Simulation summary

the W_Hf substitutional defect near the interface of amorphous HfO₂ on 1L WS₂ (within a-HfO₂, 5.7 Å beyond interface 1, first shell of 6 O) was studied in HSE06+D3(BJ) (remark: one site in one model; this method missed its lab check), where its frozen-geometry +2 → +1 transition level above the valence-band top of monolayer WS₂ equals 2.57 eV, its relaxation energy after the vertical transition from charge +2 to +1 equals 0.95 eV, its frozen-geometry +1 → +2 transition level above the valence-band top of monolayer WS₂ equals 0.57 eV, its relaxation energy after the vertical transition from charge +1 to +2 equals 1.05 eV and its ΔQ (+2/+1) equals 4.6 amu^½ Å.